First-principles data

tetragonal TiIrNiGe in I-4m2 was studied in PET-OMat-S (machine-learned potential), where its bulk modulus equals 199 GPa.